[DFT (PBEsol)] Cd6MgS3Se4 in R3m, rhombohedral (remark: doubtful): density of states within about 0.4 eV of the Fermi level = 0.192 states/eV per atom
[DFT-LDA] ordered ReSe0.75Te1.25 in Cm, monoclinic: density of states within about 0.4 eV of the Fermi level = 0.352 states/eV per atom
[OFR2] Mn5S6 in P-31c, trigonal (remark: not the ground state): density of states within about 0.4 eV of the Fermi level = 0.659 states/eV per atom, spin polarisation near the Fermi level = -12.13 %, largest spin moment on one atom = 3.559 μB
[DFT (PBEsol)] BiPb4SbBr2 in Imma, orthorhombic: density of states within about 0.4 eV of the Fermi level = 0.283 states/eV per atom, energy relative to the P2/m order = 66.10 meV/atom
[DFT (PBEsol)] NiCr5Te8 in P2/m, monoclinic: density of states within about 0.4 eV of the Fermi level = 0.512 states/eV per atom, spin polarisation near the Fermi level = 35.75 %, largest spin moment on one atom = 2.994 μB
[DFT (PBEsol)] Au5Co in Cmmm, spins alternating (110) planes: density of states within about 0.4 eV of the Fermi level = 0.880 states/eV per atom, largest spin moment on one atom = 1.775 μB, energy relative to the ferromagnetic start = -1.37 meV per Co atom
[SOGGA] PbNi8Gd2Ge in Immm, orthorhombic: density of states within about 0.4 eV of the Fermi level = 0.778 states/eV per atom, spin polarisation near the Fermi level = 0.58 %, largest spin moment on one atom = 6.803 μB
[DFT-LDA] Sn8Ge7Si in P3m1: density of states within about 0.4 eV of the Fermi level = 0.134 states/eV per atom
[DFT (PBEsol)] Nb7Ni6 in R-3m, +1% uniaxial strain along [1-100]: density of states within about 0.4 eV of the Fermi level = 1.025 states/eV per atom, energy relative to the unstrained cell = 1.021 meV/atom, uniaxial stress, positive in tension = 2.623 GPa
[DFT-LDA] PbRh2Cr in I4/mmm, tetragonal: density of states within about 0.4 eV of the Fermi level = 0.622 states/eV per atom, largest spin moment on one atom = 2.479 μB
[r2SCAN+D3(BJ)] ordered NiSe1.5S0.5 in C2/m, monoclinic, +1.5% biaxial strain in the (010) plane: density of states within about 0.4 eV of the Fermi level = 0.448 states/eV per atom, energy relative to the unstrained cell = 2.831 meV/atom, mean in-plane stress, positive in tension = 1.828 GPa
[DFT (r2SCAN)] Pt7Co4 in P-1 (remark: doubtful: the average over energy may be far from the value at the Fermi level itself, and can even change the other way): density of states within about 0.4 eV of the Fermi level = 0.824 states/eV per atom
[hybrid DFT (HSE06)] Bi3Ba6N2 in I4/mmm, tetragonal, +2% uniaxial strain along [110] (remark: doubtful: it relaxed to a cell whose proportions differ from the given one's by over 8%): density of states within about 0.4 eV of the Fermi level = 0.537 states/eV per atom, energy relative to the unstrained cell = 1.636 meV/atom, uniaxial stress, positive in tension = 0.793 GPa
[mBEEF] VWMo2Se5Te3 in Pm, monoclinic (remark: doubtful: the average over energy may be far from the value at the Fermi level itself, and can even change the other way): density of states within about 0.4 eV of the Fermi level = 0.403 states/eV per atom
[hybrid DFT (HSE06)] Li3MgPt4Zn4 in Cm: density of states within about 0.4 eV of the Fermi level = 0.204 states/eV per atom
[SOGGA] Sn4S5Se2Te in P3m1, -2.25% uniaxial strain along [11-20]: density of states within about 0.4 eV of the Fermi level = 0.163 states/eV per atom
[MVS] Sn2InNi9 in P4/mmm, tetragonal: density of states within about 0.4 eV of the Fermi level = 0.832 states/eV per atom, spin polarisation near the Fermi level = -34.18 %, largest spin moment on one atom = 0.354 μB
[DFT-LDA] Bi8AuZnRh2 in I4/mmm, tetragonal: density of states within about 0.4 eV of the Fermi level = 0.350 states/eV per atom
[DFT (r2SCAN)] Pt3Co7Fe2 in Cm, monoclinic, on the lattice of Fe2Co7Ni3: density of states within about 0.4 eV of the Fermi level = 0.718 states/eV per atom, spin polarisation near the Fermi level = -60.87 %, largest spin moment on one atom = 2.904 μB
[DFT (PBEsol)] BiCuTe in C2/c, monoclinic, on the lattice of AuBiTe (remark: doubtful: it relaxed to a cell whose proportions differ from the given one's by over 8%): density of states within about 0.4 eV of the Fermi level = 0.370 states/eV per atom
[DFT (r2SCAN)] Co8Mn4VTa3 in Pm-3m, cubic: density of states within about 0.4 eV of the Fermi level = 0.467 states/eV per atom, spin polarisation near the Fermi level = 72.35 %, largest spin moment on one atom = 3.563 μB
[DFT (PBEsol)] MoCo2Al in Fm-3m, spins parallel: density of states within about 0.4 eV of the Fermi level = 1.096 states/eV per atom, spin polarisation near the Fermi level = -7.70 %, largest spin moment on one atom = 1.052 μB
[OFR2] Al6N2P3Sb in Pm, monoclinic: density of states within about 0.4 eV of the Fermi level = 0.085 states/eV per atom
[DFT-LDA] Au8Zn2Sn in C2/m: density of states within about 0.4 eV of the Fermi level = 0.281 states/eV per atom